Calculated properties

| Compound | Space group | Method | Energy of formation [eV/atom] |
|---|---|---|---|
| HgSb4S8 | C2/c | r2SCAN-L | -0.28 |